DFT results

Br⁺ formation from AlBr⁺ by Al loss in the gas phase by ωB97M-V//ωB97X-D3(BJ) (remark: not checked against measurements) -> E_diss at 0 K 7.15 eV
gas-phase dissociation Ir(Me-amd)2⁻ → Ir(Me-amd) + Me-amd⁻, Me-amd: N,N'-dimethylacetamidinato by ωB97M-V//ωB97X-D3(BJ) (remark: not checked against measurements; more diffuse functions might bind the anion more) -> E_diss at 0 K 3.35 eV
gas-phase dissociation Zr(OMe)4(CO)⁺ → Zr(OMe)3(CO)⁺ + OCH3 by ωB97M-V//ωB97X-D3(BJ) (remark: not checked against measurements) -> E_diss at 0 K 1.25 eV
gas-phase dissociation PhNO2⁻ → Ph + NO2⁻, parent molecule: nitrobenzene by ωB97M-V//ωB97X-D3(BJ) (remark: not checked against measurements) -> E_diss at 0 K 1.95 eV